DFT results

According to r2SCAN+rVV10, the reaction Si-O + HCl → Si-Cl + H-O of one molecule with one Si-O bond in amorphous silicon oxycarbide with 9% C and no H (modelled as Si42C10O64) (at one 1.68 Å bond picked for a low product, with the attacked Si bonded to 3 O and 1 C, and the leaving O to 2 Si at an angle of 125° to the bond, at the transition state) (remark: the glass is a bond-switching model) has a Bader charge on Si at the site of attack of 3.07 e, a net Bader charge on the departing O of -1.54 e, a net atomic charge of the molecule's Cl from Bader analysis of -0.63 e and an AIM charge on the hydrogen atom being transferred of 0.57 e. According to r2SCAN+rVV10, the reaction Si-H + HBr → Si-Br + H2 of one molecule with one Si-H bond in amorphous silicon nitride with 20 at.% incorporated H (SiN:H, simulated as Si44N62H26) (at one 1.47 Å bond picked as typical, with the attacked Si bonded to 1 H and 3 N, and the leaving H to 1 Si, in the product) (remark: the glass is a bond-switching model) has a Bader charge on Si at the site of attack of 2.97 e and a net atomic charge of the molecule's Br from Bader analysis of -0.70 e. At the r2SCAN+rVV10 level, the reaction Si-C + HBr → Si-Br + H-C of one molecule with one Si-C bond in hydrogenated amorphous silicon carbonitride (SiCN:H) with 39% H (modelled as Si36N22C28H54) (at one 1.92 Å bond picked for a low transition state, with the attacked Si bonded to 2 N and 2 C, and the leaving C to 1 H and 3 Si at angles of 93°, 102° and 146° to the bond, at the transition state) (remark: the glass is a bond-switching model; the highest of 2 saddles) shows a Bader charge on Si at the site of attack of 2.88 e, a net Bader charge on the departing C of -2.01 e, a net atomic charge of the molecule's Br from Bader analysis of -0.48 e and an AIM charge on the hydrogen atom being transferred of 0.27 e. At the r2SCAN+rVV10 level, the reaction Si-O + H2O → Si-OH + H-O of one molecule with one Si-O bond in Si32C16O48H32 model of organosilicate glass (SiCOH) in which one bridge in four is CH2 (pristine network before the molecule arrives, at one representative 1.63 Å bond from the attacked Si in its SiO4 unit to the leaving O, which bridges 2 Si at 144°) (remark: the glass is a bond-switching model) shows a Bader charge on Si at the site of attack of 3.28 e and a net Bader charge on the departing O of -1.64 e. According to r2SCAN+rVV10, the reaction Si-F + NH3 → Si-NH2 + HF of one molecule with one Si-F bond in fluorosilicate glass (SiOF) with 7 atomic percent fluorine (model composition Si36F8O68) (at one 1.58 Å bond picked for a low transition state, with the attacked Si bonded to F at 1.58, O at 1.60, O at 1.61 and O at 1.62 Å, and the leaving F to Si at 1.58 Å, the 2nd of 2 such, with the molecule beside it, before it reacts) (remark: the glass is a bond-switching model) has a Bader charge on Si at the site of attack of 3.27 e, a net Bader charge on the departing F of -0.86 e, a net atomic charge of the molecule's N from Bader analysis of -1.32 e and an AIM charge on the hydrogen atom being transferred of 0.46 e. According to r2SCAN+rVV10, the reaction Si-O + NH3 → Si-NH2 + H-O of one molecule with one Si-O bond in Al2SiO5 (amorphous) (at one 1.61 Å bond picked for a low transition state, with the attacked Si bonded to 4 O, and the leaving O to 1 Si and 1 Al at an angle of 122° to the bond, at the transition state) (remark: a learned potential made the glass; other bonds change too; the attacked bond doesn't fully break) has a Bader charge on Si at the site of attack of 3.23 e, a net Bader charge on the departing O of -1.54 e, a net atomic charge of the molecule's N from Bader analysis of -1.57 e and an AIM charge on the hydrogen atom being transferred of 0.68 e. At the r2SCAN+rVV10 level, the reaction Si-O + NH3 → Si-NH2 + H-O of one molecule with one Si-O bond in Si32P4O74 model of phosphosilicate glass with one phosphorus atom per eight silicon atoms (one 1.61 Å bond taken as typical, in a 156° Si–O–Si linkage with 4 O on the attacked Si and 2 Si on the leaving-group O, reactant state with the molecule nearby) (remark: the glass is a bond-switching model) shows a Bader charge on Si at the site of attack of 3.28 e, a net Bader charge on the departing O of -1.64 e, a net atomic charge of the molecule's N from Bader analysis of -1.20 e and an AIM charge on the hydrogen atom being transferred of 0.41 e. At the r2SCAN+rVV10 level, the reaction Si-CH3 + H2O → Si-OH + CH4 of one molecule with one Si-CH3 bond in a-SiC:H with 42 at.% H (modeled as Si40C44H60) (at one 1.88 Å bond picked as typical, with the attacked Si bonded to 4 C, and the leaving C to 3 H and 1 Si at angles of 106°, 108° and 120° to the bond, at the transition state) (remark: the glass is a bond-switching model) shows a Bader charge on Si at the site of attack of 2.76 e, a net Bader charge on the departing C of -0.57 e, a net atomic charge of the molecule's O from Bader analysis of -1.38 e and an AIM charge on the hydrogen atom being transferred of 0.58 e.